Task: estimate the r²SCAN+rVV10 result for a substrate-free Hf0.5Zr0.5O2 film with a thickness of 8 cation layers, cut parallel to the (101) plane of the polar Pca21 crystal (polar axis c, Hf and Zr in alternate planes, with 3 × (O added as a peroxide) on each face per 37 Å² cell) (remark: not checked against measurements; rough).
Answer: E(triplet) − E(singlet) 3.3 eV